Formula	Method	Remark	Result
isolated Cs atom on defective free-standing ML 1T-PtS₂ (one V_S, upper S sublayer)	r2SCAN+rVV10	this method missed its lab check	lowest-energy-site energy with respect to an adatom on the pristine monolayer -1.03 eV; energy at the top of the pass-through path measured from the adatom state on the pristine monolayer 5.62 eV
one In atom on a free-standing 1H-WSe₂ sheet with a WSe3 vacancy complex cut from the top side, three Se neighbours of the missing W being absent	RPBE on r2SCAN+rVV10 geometries	the same calculation in r2SCAN+rVV10 missed its lab check	lowest-energy-site energy with respect to an adatom on the pristine monolayer -1.30 eV; energy at the top of the pass-through path measured from the adatom state on the pristine monolayer -0.69 eV
one Se atom on free-standing monolayer h-BN with a vacancy cluster of one N and its three nearest neighbours	HSE06-D3(BJ) on r2SCAN+rVV10 geometries	barely checked against measurements; bonds of the sheet break open	relative stability vs an adatom on the pristine sheet at the deepest site (negative = more stable) -5.58 eV
one Nb atom on free-standing monolayer 1T-HfSe2 with one Se vacancy in the upper face	HSE06+rVV10 on r2SCAN+rVV10 geometries	the same calculation in r2SCAN+rVV10 missed its lab check	lowest-energy-site energy with respect to an adatom on the pristine monolayer -0.72 eV
one S atom on free-standing graphene with a six-atom hole (one ring) whose 6 rim atoms are replaced by N	rev-vdW-DF2 on r2SCAN+rVV10 geometries	barely checked against measurements	relative stability vs an adatom on the pristine sheet at the deepest site (negative = more stable) -1.19 eV